Computed values

- TiO<sub>2</sub> (anatase, 8 f.u.) with Lu on 1 of the Ti sites and 1 H in interstitial positions, most stable of the configurations considered, cell and ions relaxed without stress, Cm (No. 8), a ≤ b along the ideal anatase axes: r2SCAN+rVV10 (remark: not checked against measurements) length of lattice vector a 3.783 Å, b 3.812 Å, lattice parameter c 9.890 Å, volume per f.u. 35.65 Å^3, largest departure of a unit-cell angle from 90° 0.3 °
- oxygen-deficient wurtzite Zn<sub>0.67</sub>Mg<sub>0.33</sub>O (2.08% of O sites vacant, no charge compensation), relaxed lattice parameters and positions (zero stress), one Zn<sub>32</sub>Mg<sub>16</sub>O<sub>47</sub> SQS, no configurational averaging: DFT-PBEsol (remark: not checked against measurements) unit-cell dimension a 3.235 Å, lattice constant c 5.160 Å
- wurtzite-structure AlN containing 16.7 at.% zinc and 16.7 at.% zirconium relative to total cations, relaxed lattice parameters and positions (zero stress), one Al<sub>32</sub>Zn<sub>8</sub>Zr<sub>8</sub>N<sub>48</sub> SQS, no configurational averaging: r2SCAN+rVV10 (remark: not checked against measurements) unit-cell dimension a 3.221 Å, lattice constant c 5.060 Å
- the 180° domain wall on (010) in polar orthorhombic (Pca21) Hf0.125Zr0.875O2, with the tetragonal pattern kept and the polar layers in register, one random arrangement of 216 sites: r2SCAN+rVV10 single-domain lattice constant a 5.265 Å, lattice constant b (of a single domain) 5.056 Å, c<sub>single</sub>-domain 5.078 Å
- polar o-HfO<sub>2</sub> with 6.25% of the cations replaced by Pb and 3.12% of the O sites left vacant as compensation, relaxed lattice parameters and positions (zero stress), one Hf<sub>30</sub>Pb<sub>2</sub>O<sub>62</sub> SQS, no configurational averaging: r2SCAN+rVV10 (remark: not checked against measurements) unit-cell dimension a 5.262 Å, lattice parameter b 5.008 Å, lattice constant c 5.079 Å
- rs-Zn<sub>0.67</sub>Mg<sub>0.33</sub>O doped with 4.17 cat.% Na and compensated by V_O on 2.08% of the O sites, relaxed lattice parameters and positions (zero stress), one Zn<sub>30</sub>Mg<sub>16</sub>Na<sub>2</sub>O<sub>47</sub> SQS, no configurational averaging: DFT-r2SCAN (remark: not checked against measurements) unit-cell dimension a 4.256 Å
- polar o-ZrO<sub>2</sub> (Pca21) with 12.5% Al on the cation sublattice, 3.12% compensating vacancies on the O sublattice and sequential dopant filling of neighboring cation planes normal to the a axis, Zr<sub>28</sub>Al<sub>4</sub>O<sub>62</sub> periodic cell, no epitaxial constraint, relaxed lattice: DFT-HSE06 (remark: not checked against measurements; the polar phase is strongly distorted) unit-cell dimension a 5.223 Å, lattice parameter b 5.018 Å, lattice constant c 5.070 Å
- Zn/Ta co-doped rocksalt AlN with 4.17% Zn and 2.08% Ta on the cation sites, relaxed lattice parameters and positions (zero stress), one Al<sub>45</sub>Zn<sub>2</sub>TaN<sub>48</sub> SQS, no configurational averaging: DFT-r2SCAN (remark: not checked against measurements) unit-cell dimension a 4.065 Å